r²SCAN molecular dynamics predicts that the recoil ejection of F from the surface of HF/Si(100) at a coverage of 1.7 HF per nm² (starting from the clean p(2×2) buckled-dimer surface) (kick along the outward normal to the F atom, which has 1 F-Si bond to the surface and is outermost, 1.18 nm² cell at 0 K, one trajectory after a recoil of 6.825 eV) has a peak restoring force on F of 3.89 eV/Å, an outward z-displacement of F at max. force of 0.45 Å, a zenith angle of the direction of travel as the ejected F clears the surface of 17 deg, a parallel kinetic energy E∥ of F on clearing the surface of 0.08 eV, a slab KE as F clears the surface of 0.30 eV and a maximum atomic displacement in the slab as the F atom clears the surface of 0.50 Å.